Calculated properties

We ran rev-vdW-DF2//r2SCAN+rVV10 on HF adsorbed on Ge(100)-(2×1), with one OH and one H on each dimer, and every OH on the same side of the row (coverage 0.78 per nm², intact) (remark: not checked against measurements) and found that its adsorption energy, negative when adsorption is favourable is -0.76 eV.
We ran DFT (PBEsol) on wurtzite GaN with Mg on 8.33% of the cation sites and Sn on 8.33% of the cation sites (stress-free, one quasi-random Ga40Mg4Sn4N48 cell, single domain) (remark: not checked against measurements) and found that its elastic modulus C11 is 314 GPa, its elastic modulus C12 is 122 GPa, its elastic modulus C13 is 92 GPa, its elastic modulus C33 is 332 GPa and its elastic modulus C44 is 82 GPa.
We ran HISS on O vacancy near the amorphous Al2O3/amorphous InGaZn4O7 interface (3-coordinated site (all Al) in amorphous Al2O3, 2.1 Å away from interface 2) (remark: one site in one model; one charge is only metastable; a nearby site is lower; a lower state of another sort isn't counted; not converged with the cell's size; a lower structure may be missing; the same calculation in HSE06 missed its lab check) and found that its trap energy E_T − E_V for the +2/+1 transition, with respect to the a-InGaZn4O7 valence band is 4.06 eV and its trap energy E_T − E_V for the +2/0 transition, with respect to the a-InGaZn4O7 valence band is 3.43 eV.
We ran LAK on r2SCAN geometries on an O atom (bonded to 2 Ga and 1 Zn; 2.82 Å from the defect) at an O vacancy holding one H (charge -1; as H on metal; the missing O was bonded to 3 In and 1 Ga; nearest metals In at 2.2 Å, In at 2.2 Å, Ga at 2.6 Å, In at 2.9 Å and In at 3.0 Å) in amorphous In-Ga-Zn oxide (In:Ga:Zn = 4:1:1) (remark: such values missed their lab check; a learned potential made the glass; metals trap two of the electrons, and in HSE06 such forms are almost never as stable as charge +1; includes a lasting rearrangement of the glass) and found that its NQCC C_Q for ¹⁷O is 3.65 MHz.
When the gas-phase reaction Ni(dmamp)2 + H2O → Ni(OH)(dmamp) + Hdmamp (dmamp: 1-dimethylamino-2-methyl-2-propoxo) is calculated with ωB97M-V//PBE0-D3(BJ) (remark: not checked against measurements; a ground state's spin is unsure), the molar enthalpy of reaction, Δ_rH_m, at 298 K is 90.8 kJ/mol, the reaction free energy at 298 K and 1 bar is 63 kJ/mol, the reaction free energy at 500 K and 1 bar is 44 kJ/mol and the reaction free energy at 700 K and 1 bar is 25 kJ/mol.
When ethanol adsorbed on amorphous SiO2 with 4.1 OH per nm² (1.45 nm² cell) is calculated with transition-state theory on optB88-vdW//r2SCAN+rVV10 (remark: not checked against measurements; one patch of a glass that a learned potential made; the slab has a lower form), the Arrhenius desorption activation energy of the intact molecule at 250 °C is 1.01 eV, the log10(k_des/s⁻¹) for molecular desorption at 150 °C is 5.0, the log10(k_des/s⁻¹) for molecular desorption at 250 °C is 7.3, the log10(k_des/s⁻¹) for molecular desorption at 350 °C is 8.8 and the log10(k_des/s⁻¹) for molecular desorption at 450 °C is 9.9.
When the Ir vacancy in orthorhombic IrSi (No. 62) is calculated with PBEsol + transition-state theory with r2SCAN vibrations (remark: the same calculation in r2SCAN missed its lab check on diffusion in compounds; the perfect crystal would probably distort at 0 K; a lower path may exist; the crystal distorts easily, so it may depend on the cell; an unusually small prefactor, for which the harmonic approximation is untested), the log10 of the defect diffusion coefficient along the b axis in cm²/s at 300 °C is -29.4.
When Co on C's site in TaC (Fm-3m) is calculated with PBEsol on r2SCAN geometries (remark: not checked against measurements), the Co impurity formation energy, referenced to bulk Co and diamond is 2.78 eV.